Calculated properties

formula & symmetry & case & theory & adsorption energy of Cl by HSE06+D4 [eV] \\
\hline
ZnAl & R-3m & (0001) surface & the study of adsorption in HSE06+D4 (starting from r²SCAN's structures) & -0.76 \\
Ti5Ge4 & Pnma & (010) surface & the study of adsorption in HSE06+D4 (starting from r²SCAN's structures) & -2.41 \\